DFT results

1. MgZnYSi2 (space group Pmmm): GGA-PBEsol density of states within about 0.4 eV of the Fermi level 0.328 states/eV per atom, highest zone-centre vibration of the computed cell 457.7 cm⁻¹
2. monoclinic Sr2ZnCd3Ge2Si2 (space group C2): r²SCAN mean distance from Zn to its 4 nearest neighbours 2.634 Å, mean distance from Cd to its 4 nearest neighbours 2.743 Å
3. cubic PbS2 (space group Pa-3): GGA-PBEsol (remark: doubtful) mean electronic relative permittivity 10.62, long-wavelength refractive index (mean over directions) 3.259
4. orthorhombic Nb3Mo3NiAl (space group Pmm2): GGA-PBEsol (remark: without LO-TO splitting) top optical phonon 349 cm⁻¹